DFT results

formula, space group, case, method, remark, result
ZrSn3SSe7, No. 156, -, SevenNet-l3i5+D3(BJ) (machine-learned potential), -, elastic constant C44 8.78 GPa; polycrystalline Poisson's ratio ν (Hill average) 0.274
intermetallic VIr3Ga2, No. 123, at 5 GPa, SevenNet-l3i5 (machine-learned potential), -, elastic constant C44 35.10 GPa; polycrystalline Poisson's ratio ν (Hill average) 0.415; polycrystalline longitudinal sound velocity 4.594 km s⁻¹; isotropic aggregate V_S 1.753 km s⁻¹; Debye temperature derived from elastic moduli 245.2 K
In2Al4As5Bi, No. 156, -, PET-MAD-S 1.6 (machine-learned potential), -, elastic constant C44 25.74 GPa; polycrystalline Poisson's ratio ν (Hill average) 0.282; polycrystalline longitudinal sound velocity 4.523 km s⁻¹; isotropic aggregate V_S 2.493 km s⁻¹; Debye temperature derived from elastic moduli 278.6 K
Ga4BN4Sb, No. 160, -, MACE-MPA-0 (machine-learned potential), -, elastic constant C44 11.04 GPa; polycrystalline Poisson's ratio ν (Hill average) 0.358; polycrystalline longitudinal sound velocity 4.346 km s⁻¹; isotropic aggregate V_S 2.041 km s⁻¹; Debye temperature derived from elastic moduli 288.1 K
TmCsTe2, R-3m, -, MACE-MPA-0 (machine-learned potential), -, elastic constant C44 14.38 GPa; polycrystalline Poisson's ratio ν (Hill average) 0.260; polycrystalline longitudinal sound velocity 2.748 km s⁻¹; isotropic aggregate V_S 1.564 km s⁻¹; Debye temperature derived from elastic moduli 152.2 K
SrPbSSe, R3m, on the lattice of SrCaSSe, MACE-MPA-0 (machine-learned potential), -, elastic constant C44 46.90 GPa; polycrystalline Poisson's ratio ν (Hill average) 0.299; polycrystalline longitudinal sound velocity 4.086 km s⁻¹; isotropic aggregate V_S 2.188 km s⁻¹; Debye temperature derived from elastic moduli 241.9 K
intermetallic FePt2Zn, No. 123, -, MACE-MPA-0 (machine-learned potential), -, elastic constant C44 91.68 GPa; polycrystalline Poisson's ratio ν (Hill average) 0.321; polycrystalline longitudinal sound velocity 4.482 km s⁻¹; isotropic aggregate V_S 2.301 km s⁻¹; Debye temperature derived from elastic moduli 315.8 K
LaMnNP, No. 129, -, DFT-r2SCAN, doubtful, elastic constant C44 95.99 GPa; orbital contribution to the magnetic moment of the most magnetic element 0.011 Bohr magnetons; polycrystalline Poisson's ratio ν (Hill average) 0.249; polycrystalline longitudinal sound velocity 6.601 km s⁻¹; isotropic aggregate V_S 3.817 km s⁻¹; Debye temperature derived from elastic moduli 511.7 K